Computed values

According to r²SCAN+U, BaNi2F6 in P-31m, no. 162 has a formation energy from the elements of -2.93 eV per atom.
According to DFT-r2SCAN, EuAl2Se4 in Cccm has a formation energy from the elements of -1.44 eV per atom.
According to DFT-r2SCAN, NiRh2 in Immm has a formation energy from the elements of 0.04 eV per atom.
At the r²SCANh level, MgHgCd2Te4 in I-42m shows a formation energy from the elements of -0.64 eV per atom.
According to DFT-r2SCAN, Gd3Ni7B2 in P63/mmc, no. 194 has a formation energy from the elements of -0.44 eV per atom.
At the HSE06+D3 level, AgCd2GaSe4 in Cm, no. 8 shows a formation energy from the elements of -0.56 eV per atom.
At the DFT-r2SCAN level, Pb15TiO17 in Pmm2 shows a formation energy from the elements of -1.44 eV per atom.
At the DFT-HSE06 level, AgGeSiP3 in Cc shows a formation energy from the elements of -0.08 eV per atom.
According to r²SCAN+rVV10, Ce5Si3 in P63/mcm, no. 193 has a formation energy from the elements of -0.57 eV per atom.
At the r²SCAN+rVV10 level, Cd2ZnSe2S in Cmc21, no. 36 shows a formation energy from the elements of -0.79 eV per atom.
At the r²SCAN+U level, Mn24ClF47 in P1, no. 1 shows a formation energy from the elements of -2.92 eV per atom.
According to r²SCAN+rVV10, SrCu2Ga in R-3m, no. 166 has a formation energy from the elements of -0.27 eV per atom.